DFT results

We ran PBEsol on an iron-on-cobalt substitution in Ga$_5$CoY (P4/mmm) (1 in 4) and found that its substitution energy is 0.3 eV.
We ran MACE-MPA-0 (machine-learned potential) on a cadmium-on-gadolinium substitution in M-type TaGdO$_4$ (C2/c) (1 in 4) and found that its substitution energy is 7.3 eV.
When an aluminum-on-gallium substitution (site 1 of 3) in Ga$_4$PtIr$_3$Sr$_2$ (P-4m2) (1 in 16) is calculated with MACE-MPA-0 (machine-learned potential), the substitution energy is -0.4 eV.
We ran optB88-vdW on a sulfur-on-selenium substitution (site 2 of 4) in SnZrHf$_2$Se$_8$ (P2/m) (1 in 16) (remark: doubtful: it includes the strain energy of another functional's geometry) and found that its substitution energy is -0.5 eV.
When a hafnium-on-tantalum substitution in Al$_2$RhTa (P4/mmm) (1 in 8) is calculated with TPSS (remark: doubtful: it includes the strain energy of another functional's geometry), the substitution energy is -0.4 eV.
We ran r2SCAN+SOC on a gallium-on-aluminum substitution (8-fold site) in Al$_3$Pd$_5$ (Pbam) (1 in 12) (remark: doubtful: it includes the strain energy of another functional's geometry) and found that its substitution energy is 0.6 eV.
We ran HSE06 on a gold-on-titanium substitution (15-fold site) in Ti$_5$Ge$_3$ (P6$_3$/mcm) (1 in 20) and found that its substitution energy is 1.6 eV.
We ran HSE06 on a zinc-on-gold substitution in AuLiP$_2$ (C2/m) (1 in 12) (remark: doubtful: it includes the strain energy of another functional's geometry) and found that its substitution energy is 0.9 eV.